Q: What does learned potential, on a structure that it relaxed and DFT didn't give for the (101) surface of Nb3Ir5 [I4/mmm]?
A: The MLIP adsorption energy of C (MLIP-relaxed structure, no DFT relaxation) is 1.50 eV, the MLIP adsorption energy of O (MLIP-relaxed structure, no DFT relaxation) is -1.44 eV and the ΔE_C* − ΔE_O* (ML potential, geometry relaxed by the same potential and not by DFT) is 2.93 eV.